BaO6Sb4 (P4/mmm) | revTPSS | calculated VBM–CBM gap: 0.00 eV